1. tetragonal BaMg3Te4 [P4/mmm]: rev-vdW-DF2 formation energy per atom -0.9 eV/atom